Calculated properties

Calculations on the reaction B-O + NH3 → B-NH2 + H-O of one molecule with one B-O bond in borophosphosilicate glass with three B and two P to 14 Si (modelled as Si28B6P4O75) (at one 1.37 Å bond picked for a low transition state, with the attacked B bonded to 3 O, and the leaving O to 1 B and 1 Si at an angle of 144° to the bond, with the molecule beside it, before it reacts) with r²SCAN+rVV10 (remark: the glass is a bond-switching model) yield a distance of the departing oxygen atom from the attacked boron atom of 1.44 Å, a B(attacked)–N(molecule) distance of 1.65 Å, a N(molecule)–H(transferred) distance of 1.03 Å and an O(leaving)–H(transferred) distance of 2.49 Å.